Computed values

GGA-PBEsol run on tetragonal TiSnTe [P4/nmm, no. 129] (remark: doubtful) finished: resistivity at 300 K = 50 μΩ cm
r²SCAN run on hexagonal lithium arsenide (Li₃As) [P6₃/mmc, no. 194] finished: formation energy = -0.8 eV per atom [observed: formation enthalpy = -0.881 eV/atom]
GGA-PBEsol run on YNi2Si2 [I4/mmm], +2% biaxial strain in the (110) plane (remark: without LO-TO splitting) finished: highest zone-center phonon frequency = 368 cm⁻¹
HSE06+D3(BJ) run on trigonal Nb₂SnSe₆ [P-3m1, no. 164] finished: density of states within about 0.2 eV of the Fermi level = 0.400 states/eV per atom, shear modulus (Hill average) = 34.99 GPa, Young's modulus (Hill average) = 85.78 GPa, elastic constant C11 = 145.8 GPa, elastic constant C12 = 38.54 GPa, elastic constant C13 = 18.15 GPa